Simulation summary

ferroelectric LiTaO3, Na_i / HSE (remark: the guest may have taken a host atom's site) / shortest Na–O bond length, q = +1 2.15 angstrom